First-principles data

C15H16N5O3 in P-1 | r2SCAN+rVV10 shifted to the HSE06 gap | calculated absorption onset relative to the band gap: 0.02 eV | threshold energy for direct absorption of 10 per micrometer: 2.26 eV | α_dir(589 nm): 0.00 per μm | photovoltaic efficiency limit of a 0.5 μm film from direct optical transitions: 7.4 %
RuHg₂Br₈ in P-1, no. 2 | r2SCAN+rVV10 shifted to the HSE06 gap | calculated absorption onset relative to the band gap: 0.01 eV | threshold energy for direct absorption of 10 per micrometer: 1.41 eV
CdSbCl in Ima2 | r2SCAN+rVV10 shifted to the HSE06 gap | calculated absorption onset relative to the band gap: 0.12 eV | threshold energy for direct absorption of 10 per micrometer: 2.53 eV | α_dir(589 nm): 6.2 per μm | photovoltaic efficiency limit of a 0.5 μm film from direct optical transitions: 20.3 %
silver fluorophosphate in C2/c, no. 15 | r2SCAN shifted to the HSE06 gap | calculated absorption onset relative to the band gap: 0.80 eV | threshold energy for direct absorption of 10 per micrometer: 5.63 eV | α_dir(589 nm): 0.00 per μm | photovoltaic efficiency limit of a 0.5 μm film from direct optical transitions: 2.3 %